DFT results

transition-state theory on r²SCAN+rVV10 run on a-HfO2 (6.7 OH/nm²), reaction [C8H17S]* + Hf(NMe2)4 → NMe2* + [C8H17S]Hf(NMe2)3 (Hf(NMe2)4 = tetrakis(dimethylamido)hafnium) at a full inhibitor layer of 1-octanethiol (bound by OctSH + OH* → C8H17S* + H2O; 4.2 per nm²), in-plane cell area 1.19 nm², pressure of the gas 10 Pa (remark: not checked against measurements; a higher saddle may lie on the way; from a constrained structure, not a true saddle; one patch of a glass that a learned potential made; the separated products may be too high; with estimated vibrations) finished: log10(r_net / s⁻¹) per site at 150 °C, competing reactions neglected = -33.7, log10(r_net / s⁻¹) per site at 250 °C, competing reactions neglected = -28.7, log10(r_net / s⁻¹) per site at 350 °C, competing reactions neglected = -25.4